Y6As2P3Te (#12) by r²SCAN → electrons per atom (filled shells, Y 4d) 2.0, electrons per atom (filled shells, As 4s) 1.5, band centre from the Fermi level (filled shells, As 4s) -10.80 eV, electrons per atom (filled shells, As 4p) 4.0, band centre from the Fermi level (filled shells, As 4p) -2.66 eV, electrons per atom (filled shells, P 3p) 4.0
monoclinic hafnium oxide (#14) by r²SCAN → electrons per atom (filled shells, Hf 5d) 1.7, band centre from the valence band top (filled shells, Hf 5d) -3.42 eV, electrons per atom (filled shells, O 2p) 4.9, band centre from the valence band top (filled shells, O 2p) -2.42 eV
CaLaCu3 (Cmcm) by r²SCAN → electrons per atom (filled shells, La 5d) 2.4, band centre from the Fermi level (filled shells, La 5d) -2.28 eV, electrons per atom (filled shells, La 4f) 0.2, band centre from the Fermi level (filled shells, La 4f) -1.95 eV, electrons per atom (filled shells, Cu 3d) 9.8, band centre from the Fermi level (filled shells, Cu 3d) -3.16 eV
MgMn2O4 (I41/a) by r2SCAN+U → electrons per atom (filled shells, Mn 3d) 4.9, band centre from the valence band top (filled shells, Mn 3d) -3.87 eV, electrons per atom (filled shells, O 2p) 5.2, band centre from the valence band top (filled shells, O 2p) -3.78 eV
NiPdCu4 (P4/mmm) by r²SCAN → electrons per atom (filled shells, Ni 3d) 9.0, band centre from the Fermi level (filled shells, Ni 3d) -1.37 eV, electrons per atom (filled shells, Pd 4d) 9.5, band centre from the Fermi level (filled shells, Pd 4d) -2.79 eV, electrons per atom (filled shells, Cu 3d) 9.8, band centre from the Fermi level (filled shells, Cu 3d) -2.72 eV
samarium oxybromide (#129) by r2SCAN+rVV10 → electrons per atom (filled shells, Sm 5d) 1.3, band centre from the valence band top (filled shells, Sm 5d) -2.31 eV, electrons per atom (filled shells, O 2p) 4.8, band centre from the valence band top (filled shells, O 2p) -1.75 eV, electrons per atom (filled shells, Br 4p) 5.4, band centre from the valence band top (filled shells, Br 4p) -1.50 eV
Sc6MgIn5 intermetallic (#71) by r²SCAN → electrons per atom (filled shells, Sc 3d) 1.9, band centre from the Fermi level (filled shells, Sc 3d) -1.54 eV, electrons per atom (filled shells, In 5s) 1.2, band centre from the Fermi level (filled shells, In 5s) -6.10 eV, electrons per atom (filled shells, In 5p) 2.6, band centre from the Fermi level (filled shells, In 5p) -2.53 eV
NbNi4Zn5 intermetallic (#123) by r²SCAN → electrons per atom (filled shells, Nb 4d) 4.8, band centre from the Fermi level (filled shells, Nb 4d) -2.04 eV, electrons per atom (filled shells, Ni 3d) 9.1, band centre from the Fermi level (filled shells, Ni 3d) -1.82 eV, electrons per atom (filled shells, Zn 3d) 10, band centre from the Fermi level (filled shells, Zn 3d) -7.39 eV
palladium germanide (Pd3Ge2) (#63) by r²SCAN → electrons per atom (filled shells, Pd 4d) 9.3, band centre from the Fermi level (filled shells, Pd 4d) -3.57 eV, electrons per atom (filled shells, Ge 4s) 1.5, band centre from the Fermi level (filled shells, Ge 4s) -9.09 eV, electrons per atom (filled shells, Ge 4p) 2.6, band centre from the Fermi level (filled shells, Ge 4p) -3.95 eV
Ti4GeC2S (#187) by r²SCAN → electrons per atom (filled shells, C 2p) 3.4, band centre from the Fermi level (filled shells, C 2p) -3.70 eV, electrons per atom (filled shells, S 3p) 4.6, band centre from the Fermi level (filled shells, S 3p) -5.27 eV
thallium nickel ruthenium oxide (TlNiRu2O8) (#12) by r2SCAN+U → electrons per atom (filled shells, Tl 6s) 1.9, band centre from the Fermi level (filled shells, Tl 6s) -3.66 eV, electrons per atom (filled shells, Tl 6p) 0.5, band centre from the Fermi level (filled shells, Tl 6p) -4.67 eV, electrons per atom (filled shells, Ni 3d) 8.2, band centre from the Fermi level (filled shells, Ni 3d) -3.79 eV
SrAu2InGa intermetallic (#119) by r²SCAN → electrons per atom (filled shells, Au 5d) 9.7, band centre from the Fermi level (filled shells, Au 5d) -4.89 eV, electrons per atom (filled shells, In 5s) 1.3, band centre from the Fermi level (filled shells, In 5s) -5.64 eV, electrons per atom (filled shells, In 5p) 2.3, band centre from the Fermi level (filled shells, In 5p) -3.35 eV
Li2FeV(PO4)2(OH)2 (P-1) by r2SCAN+U → electrons per atom (filled shells, P 3p) 1.0, band centre from the valence band top (filled shells, P 3p) -6.60 eV, electrons per atom (filled shells, O 2p) 5.1, band centre from the valence band top (filled shells, O 2p) -4.39 eV
C6H8O6U (#2) by r2SCAN+rVV10 → electrons per atom (filled shells, U 6d) 1.7, band centre from the valence band top (filled shells, U 6d) -3.15 eV, electrons per atom (filled shells, U 5f) 2.6, band centre from the valence band top (filled shells, U 5f) -1.25 eV, electrons per atom (filled shells, H 1s) 0.7, band centre from the valence band top (filled shells, H 1s) -3.61 eV
Sr3ZnIn3 intermetallic (#12) by r²SCAN → electrons per atom (filled shells, Zn 3d) 10, band centre from the Fermi level (filled shells, Zn 3d) -7.19 eV, electrons per atom (filled shells, In 5s) 1.5, band centre from the Fermi level (filled shells, In 5s) -5.23 eV, electrons per atom (filled shells, In 5p) 3.0, band centre from the Fermi level (filled shells, In 5p) -1.40 eV
molybdenum diphosphide (#12) by r²SCAN → electrons per atom (filled shells, Mo 4d) 5.5, band centre from the Fermi level (filled shells, Mo 4d) -3.51 eV, electrons per atom (filled shells, P 3p) 3.3, band centre from the Fermi level (filled shells, P 3p) -4.65 eV